Task: estimate the MEAM (force field) result for a PdNi(100) slab (#12) (8.5 Å film).
Answer: surface formation energy 1.47 J/m^2